monoclinic Nb2Se3 (10-1)/tetragonal CdSiAs2 (110) interface | r2SCAN+rVV10 (remark: this method failed a lab check: work of separation) | work of separation: 0.347 J/m²
hexagonal SrPd5 (10-10)/orthorhombic CuTe (001) interface | r2SCAN+rVV10 | work of separation: 1.48 J/m² | shortest distance across: 2.54 Å | contact potential: 0.582 eV
Pm-3m NiAl(111) on Pnma Sr2Ge(100) | r2SCAN+rVV10 with HSE06 band edges (remark: this method failed a lab check: a barrier's change between two metals on one substrate) | electron barrier: 0.326 eV | hole barrier: 0.457 eV
cubic Ca (111)/β-Ta2N (0001) interface | r2SCAN+rVV10 | work of separation: 2.31 J/m² | shortest distance across: 2.21 Å | contact potential: -1.79 eV
2D heterostructure WTeSe/InSe | r2SCAN+rVV10 | binding energy: 14.4 meV/Å² | spacing: 3.53 Å | interface dipole: -0.0386 eV
X1-La2SiO5 (10-1)/tetragonal Sr4As2O (001) heterointerface | r2SCAN+rVV10 with HSE06 band edges | valence offset (film less substrate): -3.28 eV | conduction offset (film less substrate): 1.22 eV
Cmce BaSiN2(010) on R-3 MgTiO3(01-12) | r2SCAN+rVV10 with HSE06 band edges | valence offset (film less substrate): 3.78 eV | conduction offset (film less substrate): 2.66 eV
scheelite-type SrZnF4 (101)/orthorhombic MgB4 (001) heterointerface | r2SCAN+rVV10 with HSE06 band edges | valence offset (film less substrate): -5.53 eV | conduction offset (film less substrate): 1.45 eV
rhombohedral RbLaSe2 (0001)/trigonal Pr2O3 (0001) interface | r2SCAN+rVV10 | work of separation: 0.178 J/m² | shortest distance across: 3.01 Å | interface dipole: -0.220 eV
fluorite CaF2 (110) contacted by fcc Rh (110) | r2SCAN+rVV10 with HSE06 band edges (remark: this method failed a lab check: a barrier's change between two metals on one substrate) | electron barrier: 3.61 eV | hole barrier: 5.88 eV
2D heterostructure GaS/Mo0.75W0.25Se2 | HSE06 with r2SCAN's spin-orbit shift | calculated lower sheet's gap: 1.78 eV | calculated upper sheet's gap: 3.30 eV
Lu3Si in contact with a-HfO2 | r2SCAN (remark: a learned potential made the glass; this method failed a lab check: effective work function on HfO₂) | effective work function: 3.31 eV
P213 RhSi(111) on I4/mmm Pa(110) | r2SCAN+rVV10 | work of separation: 4.07 J/m² | shortest distance across: 2.58 Å
cubic SrF2 (111)/rhombohedral InSe (0001) interface | r2SCAN+rVV10 | work of separation: 0.302 J/m² | shortest distance across: 3.47 Å | interface dipole: -0.000355 eV
junction between KTa0.5Nb0.5O3 and KNbO3 grown on KTa0.5Nb0.5O3(001) | a dielectric-dependent hybrid + SOC (remark: this method failed a lab check: barrier for electrons) | electron barrier from the first layer into the second: -0.298 eV
R-3m CaCN2(11-20) on I-42d CuGaS2(101), fit 2 | r2SCAN+rVV10 | work of separation: 1.39 J/m² | shortest distance across: 1.94 Å | interface dipole: -1.89 eV